Calculations on Mg3WN4 (Pmn21) with DFT (LDA) yield a R(58.4 nm) from TDDFT of 4.47 %, a R(30.4 nm) from TDDFT of 0.15 %, a TDDFT absorption depth at 58.4 nm of 16.0 nm and a TDDFT absorption depth at 30.4 nm of 42.5 nm.

With a thermal average over PBEsol's bands (fitted to HSE06's), we obtain for K3DySb2O6 (P-3m1, No. 164) an n-type conductivity effective mass from HSE06 bands of 0.768 m0.